SiO2 glass of ordinary density modelled by the bond-switching method, one HF molecule, deepest energy well in a single cell, centered 2.6 Å from the closest atom of the undisturbed matrix, with a closest contact of 1.66 Å between H and O / r2SCAN+rVV10 (remark: not checked against measurements; the glass is a bond-switching model) / solution energy (from the free gas, negative if bound) -0.63 eV / zero-point correction to the solution energy 0.07 eV
freestanding Hf0.5Zr0.5O2 membrane with (001) faces and 6 cation layers, derived from the polar oIII polymorph (Pca2_1), H2O coverage of 1 per 26 Å² on each side, polar axis along [001], Hf and Zr on alternating planes, faces identified by the as-cut polarization / HSE06 on r2SCAN+rVV10 geometries (remark: not checked against measurements; the film left that phase as it relaxed, and what it became depends on the search; sensitive to the arrangement of H) / vacuum level at the polarization's positive face minus that at its negative face -0.42 eV
adsorbed CHN(CH)CH2CHN on Co/Si-terminated CoSi2(110) / rev-vdW-DF2 / shortest bond from adsorbate C to surface Si 1.85 Å / shortest bond from adsorbate C to surface Co 2.02 Å / shortest bond from adsorbate N to surface Si 1.80 Å / shortest bond from adsorbate N to surface Co 2.00 Å / longest C-N bond length within the adsorbate 1.52 Å / C-C bond length within the adsorbate 1.52 Å
gas-phase reaction [Zn(Me-amd)2]2 → 2 Zn(Me-amd)2, Me-amd: N,N'-dimethylacetamidinato / PBE0-D3(BJ) (remark: not checked against measurements) / reaction entropy at 298 K and 1 bar 221 J/(mol K)
solid Al(C9H15N2)2(Me) (C9H15N2 has SMILES CC(C)(C)NCc1ccc[n-]1), crystalline molecular solid, P21/c symmetry, primitive-cell Z = 8 / rev-vdW-DF2 / mean Al-N bond length 1.917 Å / mean Al-C bond length 1.958 Å / shortest intermolecular C-H contact 2.49 Å / shortest intermolecular H-H contact 2.22 Å / shortest intermolecular N-H contact 2.73 Å / shortest intermolecular Al-C contact 4.37 Å
aminated monoclinic HfO2(001) covered with bridging NH2 (3.8 per nm²) and bridging OH (3.8 per nm²), band of the Mo-O stretch of O bonded to Mo (one mode per cell) at the reacting site after the step N-H* + MoO2Cl2 → N-MoO2Cl* + HCl, A_cell = 1.1 nm² / GGA-PBEsol (remark: not checked against measurements; the product may have lower forms) / infrared intensity (per cell, field normal to the surface) 71 km/mol
B1 magnesium oxide, Cu at an interstitial site (Cu_i), charge state +1 / r2SCAN + T-matrix (remark: not checked against measurements; the defect's scattering is probably a little low; a charged defect's resonance can depend on the cell's size; rough, as an atom is too loosely held to be harmonic) / lowest resonant phonon-scattering frequency (sharp or broad, from the scattering phase shifts) 1.1 THz
interstitial O at the Σ9 (221)[1-10] symmetric tilt grain boundary in diamond-cubic Si, most stable site, charge 0, one solute atom per 1.33 nm² / r²SCAN / shortest O-Si distance from the solute 1.64 Å / Voronoi volume of the O solute 20.0 Å³
H at an interstitial site in amorphous In-Sn oxide (In:Sn = 5:1 at. ratio), N = 155 atoms, sample 4 / HSE06 (relaxed in HSE06) (remark: a learned potential made the glass; not checked against measurements; the RPA puts such levels lower in energy) / transition level below conduction band (+1/-1, between each charge's most stable site, counting only the hydride at -1) -1.28 eV / transition level below conduction band (+1/-1, between each charge's most stable site) -0.84 eV
BiBr3 in solid form, layered, space group C2/m, Z = 2 per primitive cell / PBE0-D4//rev-vdW-DF2 (remark: the same calculation in rev-vdW-DF2 missed its lab check on differences between like compounds; melting and decomposition are ignored) / log10 of the vapor pressure in Pa (25 °C) -9.3 / log10 of the vapor pressure in Pa (250 °C) 0.8 / log10 of the vapor pressure in Pa (300 °C) 2.0 / log10 of the vapor pressure in Pa (350 °C) 2.9 / sublimation temperature at a vapor pressure of 1 Torr 581 K
cubic Y2O3 (space group Ia-3), Ca on Y's site, on the Y site with 6 O neighbours at a mean 2.28 Å, net spin 1 μB at charge 0 and 0 μB at charge -1 / DD-r2SCAN (remark: the same atoms are lower as another defect; the host also self-traps holes; from an extrapolated curve; such barriers missed their lab check, and real ones can be far lower) / classical capture barrier from the configuration-coordinate curves (hole capture at charge -1) 0.01 eV / Marcus capture barrier (hole capture at charge -1) 0.00 eV
gaseous GeCl3(NHtBu), name: (tert-butylamino)trichlorogermane / binary-encounter-Bethe (BEB) theory on G0W0 levels//ωB97X-D3(BJ) (remark: not checked against measurements) / electron-impact ionization rate coefficient (Maxwellian electrons, kT = 2 eV) 4.4e-16 m³/s / electron-impact ionization rate coefficient (Maxwellian electrons, kT = 3 eV) 4.3e-15 m³/s / electron-impact ionization rate coefficient (Maxwellian electrons, kT = 5 eV) 3.2e-14 m³/s / electron-impact ionization rate coefficient (Maxwellian electrons, kT = 10 eV) 1.8e-13 m³/s